Simulation summary

Task: estimate the r2SCAN+rVV10 result for a Pca2_1 HfO2 (001) slab in vacuum (6 cation layers) (polar direction c, strained -1.5% along both in-plane directions, no surface passivation, sides designated by the polarization of the bulk-truncated slab) (remark: not checked against measurements).
Answer: energy of the equally strained crystal that it was cut from relative to the bulk monoclinic (P21/c) phase without strain 69.4 meV per cation

Task: estimate the PBEsol on r2SCAN+rVV10 geometries result for a free-standing (001) film of 6 cation layers cut from polar orthorhombic (Pca21) Hf0.5Zr0.5O2 (polar axis c, Hf and Zr in alternate planes, at +3% biaxial strain, bare, faces named by its polarization as cut) (remark: not checked against measurements).
Answer: energy of the equally strained crystal that it was cut from relative to the bulk monoclinic (P21/c) phase without strain 138.8 meV per cation

Task: estimate the LDA on r2SCAN+rVV10 geometries result for a Pca2_1 ZrO2 (110) slab in vacuum (8 cation layers) (polar direction c, strained -3% along both in-plane directions, no surface passivation) (remark: not checked against measurements).
Answer: energy of the equally strained crystal that it was cut from relative to the bulk monoclinic (P21/c) phase without strain 69.4 meV per cation